Computed values

[MS0] indium(I) bromide [Pm-3m, cubic]: m_e* = 0.19 m_e
[GAM] BaSnCl4 [P4/mmm, tetragonal]: m_e* = 0.49 m_e
[HSE06+D3(BJ)] C4H10Se [P21, monoclinic], under an applied pressure of 3 GPa: m_e* = 0.89 m_e
[mBEEF] TiSnPtSe6 [Cm, monoclinic] (remark: doubtful): m_e* = 1.49 m_e
[DFT (PBEsol)] magnesium indium oxide [Cmce, orthorhombic]: m_e* = 0.17 m_e
[DFT (PBEsol)] Sc2Se3 [Fddd], +3% uniaxial strain along [001], other dimensions held (remark: doubtful): m_e* = 0.39 m_e
[DFT (PBEsol)] BaCuBiS3 [P21/m, monoclinic], -0.75% [010] uniaxial strain (remark: doubtful): m_e* = 0.53 m_e
[TASK] C4H10N4O2 [P-1, triclinic], under an applied pressure of 4 GPa (remark: doubtful): m_e* = 2.58 m_e
[DFT (PBEsol)] LaAg2BiO2Se2 [P4mm, tetragonal]: m_e* = 0.17 m_e
[LAK] Li2MgCl4 [Cmmm, orthorhombic]: m_e* = 0.41 m_e
[HSE06 hybrid DFT] cesium hexafluoroiodate(V) [R-3m, rhombohedral] (remark: doubtful): m_e* = 2.08 m_e
[AM05] CaC2 [I4/mmm], +4.5% biaxial strain in the (001) plane, other dimensions held: m_e* = 0.47 m_e